DFT results

Formula; Space group; System; Functional; Remark; Os-rich equilibrium activation enthalpy of diffusion via V_Os, with its most stable site as the zero of energy [eV]; Os-rich equilibrium activation enthalpy of diffusion via V_Al, with its most stable site as the zero of energy [eV]; Al-rich equilibrium activation enthalpy of diffusion via V_Os, with its most stable site as the zero of energy [eV]; Al-rich equilibrium activation enthalpy of diffusion via V_Al, with its most stable site as the zero of energy [eV]
OsAl; No. 221; solute Cd atoms, rich limits set by the pure elements or spontaneous vacancies, ignoring other compounds; DFT (r2SCAN); "this method missed its lab check; this route is in doubt"; 4.25; 7.18; 3.36; 9.83